Calculated properties

compound  symmetry  method  mean longitudinal optical phonon energy [meV]
half-Heusler HfPtSn  -  r2SCAN  23
Ni$_2$Sc$_2$O$_7$  Fd$\bar{3}$m  r²SCAN+U  50
MgCd4S5  I-4  r²SCAN+rVV10 and r²SCAN  38
CsYZnSe$_3$  Cmcm  r²SCAN+rVV10 and r²SCAN  23
SrNiO3  P63mc  r²SCAN+U  36
Y$_2$ZnO$_4$  C2/m  r2SCAN  59
Ca$_3$TeSe$_2$  P$\bar{3}$m1  r²SCAN+rVV10 and r²SCAN  31
Ag$_2$In$_2$GeS$_6$  Cc  r2SCAN  24
Ho$_2$CdS$_4$  Fd$\bar{3}$m  r²SCAN+rVV10 and r²SCAN  36
Cd3Te2S  P3m1  r²SCAN+rVV10 and r²SCAN  25
Y$_2$HfS$_5$  Pnma  r2SCAN  38
Ba$_5$HfN$_4$F$_2$  Amm2  r2SCAN  45
Tm$_2$ZnS$_4$  Pnma  r2SCAN  36
ZnBeTe$_2$  R3m  r²SCAN+rVV10 and r²SCAN  35
La2HfN2Te2  I4/mmm  r2SCAN  37
Mg$_2$CdZn$_2$Se$_5$  Imm2  r²SCAN+rVV10 and r²SCAN  32
Li$_3$BS$_3$  Pnma  r2SCAN  53
6R-PbI$_2$  -  r²SCAN+rVV10 and r²SCAN  13
SrS$_3$  Aea2  r²SCAN+rVV10 and r²SCAN  17
W$_2$MoSe$_4$S$_2$  P3m1  r²SCAN+rVV10 and r²SCAN  35
Cd$_2$TeSe  P3m1  r²SCAN+rVV10 and r²SCAN  23
ScSe2  C2/m  r2SCAN  33
Sr$_2$CoNbO$_6$  Fm$\bar{3}$m  r²SCAN+U  73
Ca2RhNbO6  P21/c  r2SCAN  75
Ge2SiSe6  C2/c  r²SCAN+rVV10 and r²SCAN  27
CaMgS2  R-3m  r2SCAN  47
NbSbO$_5$  C2/c  r2SCAN  73
Al$_2$TiO$_5$  Cmc2$_1$  r2SCAN  89
MgNiPt$_2$O$_6$  Cmmm  r²SCAN+U  47
KLuS$_2$  R$\bar{3}$m  r2SCAN  36
MgBe$_2$P$_2$  P$\bar{3}$m1  r2SCAN  50
ScTiTaO$_6$  P4$_2$nm  r2SCAN  89